First-principles data

Crystal; Symmetry; Case; Theory; Energy relative to the unstrained cell [meV/atom]; Uniaxial stress, positive in tension [GPa]
ordered SnS1.5Se0.5; Pmc21, orthorhombic; +1% uniaxial strain along [010]; PBE+D3(BJ); 0.753; 1.054
ordered InP0.5As0.5; P-4m2, tetragonal; -1% uniaxial strain along [001]; PBEsol; 0.461; -0.503